{"formula": "oxygen vacancy in amorphous mixed Ga–Zn oxide, metal ratio Ga:Zn = 1:5", "case": "150-atom model no. 3, EF = E_CBM, chemical potential from ½O2", "xc": "HSE06 (relaxed in HSE06)", "remark": "a learned potential made the glass; not checked against measurements", "lowest formation energy plus long-range migration barrier (charge +2) [eV]": 4.71}
{"formula": "diamond-cubic Ge", "sg": "Fd-3m", "case": "interstitial Mn, in its lowest form at each charge", "xc": "r2SCAN", "isotropic principal value of the elastic dipole (positive if it expands the crystal) (charge +2, Fermi level at the valence band top) [eV]": 7.3}
{"formula": "amorphous GaZnO_x (Ga/Zn = 1/2)", "case": "Zn atom (neighbours O at 1.93, 1.97 and 2.03 Å; nearest metal Zn at 2.78 Å; 1.8 Å from the defect) at an O vacancy (charge +1; the missing O was bonded to 4 Zn; nearest metals Zn at 1.8 Å, Zn at 2.2 Å, Zn at 2.2 Å, Zn at 2.5 Å and Zn at 3.3 Å)", "xc": "HSE06 on r2SCAN geometries", "remark": "a learned potential made the glass; it may ionize in a larger cell; this form is never the stable one in HSE06", "net s spin on the atom (in its PAW sphere) [electrons]": 0.047, "net p spin on the atom (in its PAW sphere) [electrons]": 0.025, "net d spin on the atom (in its PAW sphere) [electrons]": 0.007}
{"formula": "amorphous In-Ga-Zn oxide (In:Ga:Zn = 5:1:6)", "case": "O atom (bonded to 1 Ga and 3 Zn at 1.87 to 2.14 Å), defect-free, quenched sample 3", "xc": "LAK on r2SCAN geometries", "remark": "such values missed their lab check; a learned potential made the glass; the sign means little, as η is near 1", "quadrupole coupling C_Q of ¹⁷O [MHz]": -4.24}
{"formula": "Al3Os2", "sg": "I4/mmm, tetragonal", "case": "0.2 at.% Al-rich", "xc": "RPBE + transition-state theory with r2SCAN vibrations", "remark": "the same calculation in r2SCAN missed its lab check on diffusion in compounds; uses lower magnetic states in which it wasn't relaxed; a lower path may exist", "Arrhenius activation energy at 300 °C of the net-transport (not tracer) diffusivity of Al (in the basal plane) [eV]": 2.63, "log10 of the net-transport (not tracer) diffusivity of Al in cm²/s at 100 °C (in the basal plane)": -42.1, "log10 of the net-transport (not tracer) diffusivity of Al in cm²/s at 300 °C (in the basal plane)": -29.7, "log10 of the net-transport (not tracer) diffusivity of Al in cm²/s at 400 °C (in the basal plane)": -26.3}
{"formula": "the reaction Ti(NH3)F* → TiF* + NH3* on N/Ti-terminated TiN(100)", "xc": "RPBE//rev-vdW-DF2", "activation barrier from the adsorbed reactant [eV]": 0.40}
{"formula": "slab model of the tetragonal Hf0.5Zr0.5O2 (100) surface (P42/nmc, free-standing, 8 cation layers)", "case": "indexing cell: 3.6 × 3.6 × 5.2 Å, cation order: alternating Hf/Zr planes, H2O coverage: 1 per 37 Å² cell on each face", "xc": "one-shot HSE06 on r2SCAN+rVV10 orbitals and geometries", "remark": "this method missed its lab check; it may have no barrier to the lower form; sensitive to the arrangement of H; only metastable; the k-mesh can miss a band edge", "ionisation energy (from the bulk band edge, face with the higher vacuum level) [eV]": 8.59, "ionisation energy (from the bulk band edge, face with the lower vacuum level) [eV]": 7.54}
{"formula": "Ru–Os pair (neutral atoms, isolated)", "case": "collision: head-on, energy: CM frame, electronic state: lowest found", "xc": "scalar-relativistic MP2", "remark": "not checked against measurements; lacks spin-orbit coupling, which matters here", "distance of closest approach (at 30 eV) [Å]": 1.371, "distance of closest approach (at 100 eV) [Å]": 1.164}
{"formula": "Si(111) with a full layer of H, one on each top Si atom", "case": "etch step (*Si)GeH(OH)2 + H2O(g) → *SiH + GeH(OH)3(g) (H2O breaking the last Ge-Si back bond), 1.15 nm² surface cell", "xc": "r2SCAN+rVV10", "zero-point correction to the activation barrier (from the adsorbed state) [eV]": -0.06, "zero-point correction to the transition-state energy (relative to the separated reactants) [eV]": 0.04, "zero-point correction to the adsorption energy before reaction [eV]": 0.1, "zero-point correction to the reaction energy (from the separated reactants to the separated products) [eV]": -0.03}
{"formula": "a-InGaZnO4 (low density, 5.53 g/cc)", "case": "O atom (bonded to 2 In and 1 Ga; 3.24 Å from the defect) at interstitial H (charge +1; as a hydroxyl; nearest metals In at 2.5 Å, Zn at 2.6 Å, In at 2.6 Å, Zn at 2.7 Å and Ga at 2.9 Å)", "xc": "r2SCAN", "remark": "such values missed their lab check; a learned potential made the glass; includes a lasting rearrangement of the glass", "quadrupole coupling C_Q of ¹⁷O [MHz]": 4.65, "field-gradient asymmetry η": 0.32}
{"formula": "the gas-phase dissociation SiH2F → SiHF + H", "xc": "B2GP-PLYP-D3(BJ)//ωB97X-D3(BJ)", "remark": "not checked against measurements", "bond dissociation energy at 0 K [eV]": 2.48}
{"formula": "Cu2O", "sg": "Pn-3m, cubic", "case": "nitrogen dopant on an oxygen site", "xc": "HSE06", "remark": "not checked against measurements", "zero phonon line (electron capture at charge 0) [eV]": 1.43, "relaxation energy (electron capture at charge 0) [eV]": 0.04, "emission peak if radiative (electron capture at charge 0) [eV]": 1.38, "emission width at 300 K (electron capture at charge 0) [eV]": 0.11}
{"formula": "reaction SiHFI⁺(g) → SiHI⁺(g) + F(g)", "xc": "ωB97M-V//ωB97X-D3(BJ)", "remark": "not checked against measurements", "dissociation energy at 0 K [eV]": 6.07}
{"formula": "amorphous InZnO_x (In/Zn = 1/5)", "case": "O atom (bonded to 2 In and 1 Zn; to 2 In and 2 Zn without the defect; 2.70 Å from the defect) at interstitial H (charge -1; as H on metal; nearest metals Zn at 1.6 Å, Zn at 1.7 Å, Zn at 2.7 Å, Zn at 2.7 Å and Zn at 2.8 Å)", "xc": "LAK on r2SCAN geometries", "remark": "such values missed their lab check; a learned potential made the glass; usually not the lowest form at this charge; the sign means little, as η is near 1", "quadrupole coupling C_Q of ¹⁷O [MHz]": 4.12}
{"formula": "N dangling bond bonded to two Ga and one Al, close to the interface of Si3N4 on polar Al0.25Ga0.75N faces", "case": "0.9 Å into the Al0.25Ga0.75N from interface 2, the N face, (000-1), of Al0.25Ga0.75N against Si3N4, total charge 0, reaction: N• + H2 → N-H + H", "xc": "LC-ωPBE + transition-state theory with a kT/h prefactor", "remark": "one path at one site in one model; the released atom ends up bonded, not free; an end point may not be fully relaxed; more than one step, with one saddle converged; not checked against measurements", "log10 of the zero-point-corrected forward rate per second (at 125 °C)": 9.2, "log10 of the zero-point-corrected forward rate per second (at 400 °C)": 11.0}
{"formula": "protonolysis reaction MoCl4 + (CH3)2NNH2 → Mo(CH3N(CH3)NH)Cl3 + HCl in the gas phase", "xc": "r2SCAN-D4//ωB97X-D3(BJ)", "remark": "the same calculation in ωB97M-V missed its lab check on activation energies; the saddle lies below the separated products", "activation enthalpy at 298 K (from separated reactants, triplet path) [kJ/mol]": -29.6}
{"formula": "amorphous In-Ga oxide (In:Ga = 3:1)", "case": "O atom (bonded to 4 In at 2.14 to 2.30 Å), defect-free, quenched sample 2", "xc": "HSE06 on r2SCAN geometries", "remark": "such values missed their lab check; a learned potential made the glass", "quadrupole coupling C_Q of ¹⁷O [MHz]": 2.49}
{"formula": "the reaction MoH2Cp2* → MoHCp2* + H* on Mo(321)", "xc": "RPBE//rev-vdW-DF2", "remark": "this method puts whole depositions too far uphill", "reaction energy (each species adsorbed separately) [eV]": -0.83}
{"formula": "bixbyite In2O3", "sg": "Ia-3, cubic", "case": "arsenic dopant on an indium site, charge-state-specific ground-state geometry", "xc": "HSE06", "remark": "not checked against measurements", "change in formation energy at a hydrostatic volume change of -1.5% (charge +2, Fermi level at the valence band top) [meV]": -145, "change in formation energy at a hydrostatic volume change of +1.5% (charge +2, Fermi level at the valence band top) [meV]": 134, "change in formation energy at -2% biaxial strain in the (001) plane in the most favourable orientation (charge +2, Fermi level at the valence band top) [meV]": -129, "change in formation energy at +2% biaxial strain in the (001) plane in the most favourable orientation (charge +2, Fermi level at the valence band top) [meV]": 236, "change in formation energy at -1% strain under uniaxial stress along [110] in the most favourable orientation (charge +2, Fermi level at the valence band top) [meV]": -54, "change in formation energy at +1% strain under uniaxial stress along [110] in the most favourable orientation (charge +2, Fermi level at the valence band top) [meV]": 4}
{"formula": "gas-phase reaction BH2(NEtMe) → BH + HNEtMe", "xc": "transition-state theory on ωB97M(2)//PBE0-D3(BJ)", "remark": "not checked against measurements; the saddle lies below the separated products; the program warned about an electronic state", "log10 of the high-pressure rate constant in s⁻¹ (200 °C)": -38.8, "log10 of the high-pressure rate constant in s⁻¹ (300 °C)": -28.9, "log10 of the high-pressure rate constant in s⁻¹ (400 °C)": -22.0}
{"formula": "elementary step CHCCHCHCC* → CHCCH* + CHCC* on Si-terminated IrSi(011) (b < a < c setting)", "xc": "harmonic transition-state theory on r2SCAN+rVV10//rev-vdW-DF2", "remark": "the same calculation in rev-vdW-DF2 missed its lab check on barriers", "log10 of the forward rate constant in s⁻¹ (200 °C)": -7.2, "log10 of the forward rate constant in s⁻¹ (300 °C)": -3.5, "log10 of the forward rate constant in s⁻¹ (400 °C)": -0.9, "log10 of the backward rate constant in s⁻¹ (300 °C, per site at unit coverages)": 2.7}
{"formula": "decomposition of chemisorbed or physisorbed CH3CH2NHCH3 to surface-bound CH3CHNHCH3 and H on Ni/Si-terminated NiSi(111)", "xc": "r2SCAN+rVV10//rev-vdW-DF2", "remark": "the same calculation in rev-vdW-DF2 missed its lab check; a much lower path may exist; no saddle was found on the path", "energy of the proposed path's top above the adsorbed reactant [eV]": 1.39, "energy of the proposed path's top relative to the gas-phase reactant [eV]": -0.41}
{"formula": "N dangling bond (backed by three Ga) with added H near the interface of SiO2 on the polar faces of GaN", "case": "depth 1.1 Å in the GaN, N-polar (000-1) face against SiO2, interface 2", "xc": "r2SCAN", "remark": "one site in one model; a lower structure may be missing; not checked against measurements", "binding energy (positive if bound) relative to a free H atom (charge 0 before and after) [eV]": 4.92, "binding energy (positive if bound) relative to a free H atom (Fermi level at the VBM of GaN) [eV]": 4.92, "binding energy (positive if bound) relative to a free H atom (Fermi level at mid-gap of GaN) [eV]": 4.92, "binding energy (positive if bound) relative to a free H atom (Fermi level at the CBM of GaN) [eV]": 3.75}
{"formula": "Hg2Rb", "sg": "Imma, orthorhombic", "case": "r2SCAN-optimized geometry with lattice parameters a < b < c", "xc": "LAK + Boltzmann transport with a constant mean free path", "remark": "the same calculation in r2SCAN missed its lab check", "apparent carrier density from the size of the mean Hall coefficient at 295 K [×10²² cm⁻³]": 1.55, "Hall mobility at 295 K per nm of mean free path [cm²/(V s)]": 1.84}
{"formula": "CH2C surface species on a NiSi2(111) slab with silicon termination", "xc": "rev-vdW-DF2", "shortest bond from adsorbate C to surface Si [Å]": 1.95, "shortest bond from adsorbate C to surface Ni [Å]": 2.03, "C-C bond length within the adsorbate [Å]": 1.51, "C-H bond length within the adsorbate [Å]": 1.10}
{"formula": "acid–base equilibrium C4H5O4⁻ ⇌ H⁺ + C4H4O4²⁻ in aqueous medium", "case": "ligand, in any protonation state: succinate", "xc": "PBE0-D3(BJ)/SMD//B3LYP-D4 with no outer waters and a literature proton hydration energy", "remark": "the same calculation in ωB97M-V/SMD missed its lab check; the method's mean absolute error on like measurements is 3.8 log units", "pKa at 25 °C": 10.3}
{"formula": "gas-phase dissociative ionization e⁻ + SiCl3(Me-amd) → SiCl2(Me-amd)⁺ + Cl + 2 e⁻", "case": "Me-amd: N,N'-dimethylacetamidinato", "xc": "ωB97M-V//ωB97X-D3(BJ)", "remark": "not checked against measurements", "thermochemical threshold energy at 0 K [eV]": 9.45}
{"formula": "the gas-phase dissociation CF3SO3H⁻ (in loosely held pieces) → SO2(OH) + CF3⁻", "case": "parent molecule: trifluoromethanesulfonic acid", "xc": "ωB97M-V//ωB97X-D3(BJ)", "remark": "not checked against measurements", "dissociation energy at 0 K [eV]": 2.78}
{"formula": "MoGe2", "sg": "Pnma, orthorhombic", "case": "r²SCAN meta-GGA geometry, axes labelled c, a, b from longest to shortest", "xc": "LAK", "ballistic conductance per area (across the (001) plane) [×10¹⁵ S/m²]": 0.0571, "ballistic conductance per area (across the (100) plane) [×10¹⁵ S/m²]": 0.0586, "ballistic conductance per area (across the (010) plane) [×10¹⁵ S/m²]": 0.0597, "ballistic conductance per area (across the (110) plane) [×10¹⁵ S/m²]": 0.0600, "ballistic conductance per area (across the (101) plane) [×10¹⁵ S/m²]": 0.0605, "ballistic conductance per area (across the (011) plane) [×10¹⁵ S/m²]": 0.0603}
{"formula": "amorphous InGaO_x (In/Ga = 1/2)", "case": "Ga atom (neighbours O at 1.82, 1.82 and 1.88 Å; nearest metal In at 3.01 Å; 1.71 Å from the defect) with the most spin in its sphere at an O vacancy (charge +1; the missing O was bonded to 2 In and 2 Ga; nearest metals Ga at 1.7 Å, In at 2.0 Å, In at 2.4 Å, Ga at 2.5 Å and Ga at 3.4 Å)", "xc": "HSE06 on r2SCAN geometries", "remark": "a learned potential made the glass; this form is never the stable one in HSE06", "net s spin on the atom (in its PAW sphere) [electrons]": 0.058, "net p spin on the atom (in its PAW sphere) [electrons]": 0.096, "net d spin on the atom (in its PAW sphere) [electrons]": 0.013}
{"formula": "gaseous HfCl(NH2)", "case": "name: amidochlorohafnium", "xc": "ωB97M-V//ωB97X-D3(BJ)", "remark": "not checked against measurements", "anion vertical detachment energy [eV]": 0.79}
{"formula": "amorphous Al2O3 with 7.2 OH/nm²", "case": "reaction O-[C3H9Si]* + AlMe3 → O-AlMe2* + [C3H9Si]Me (AlMe3 = trimethylaluminium) at a full inhibitor layer of (dimethylamino)trimethylsilane (bound by SiMe3(NMe2) + H* → SiC3H9* + C2H7N; 2.7 per nm²), surface cell area 1.11 nm², p = 10 Pa", "xc": "transition-state theory on ωB97M-V//r2SCAN+rVV10", "remark": "not checked against measurements; one patch of a glass that a learned potential made; the slab has a lower form; with estimated vibrations", "log10 of the rate constant of the reaction from the adsorbed state in s⁻¹ (250 °C)": -1.6}